Simulation summary

compound	symmetry	case	functional	result
high-temperature clinoenstatite (MgSiO3)	-	uniaxial strain ε = +1% along [100]	rigid-ion Morse (force field)	energy relative to the unstrained structure 0.414 meV/atom; uniaxial normal stress (compression negative) 1.171 GPa
orthorhombic Ti3MoN2	Imm2	-3% (100) biaxial strain, out-of-plane dimension fixed	DFT (r2SCAN)	energy relative to the unstrained structure 30.12 meV/atom; mean biaxial stress (tension positive) -13.67 GPa
HfZr2SnO8	Amm2	-1% biaxial strain in the (010) plane	DFT (PBE)	energy relative to the unstrained structure 1.829 meV/atom; mean biaxial stress (tension positive) -2.328 GPa
rhombohedral Sc3AlN4	R-3m	-1.5% axial strain along [11-20] at fixed cross-section	DFT-LDA	energy relative to the unstrained structure 3.350 meV/atom; uniaxial normal stress (compression negative) -7.167 GPa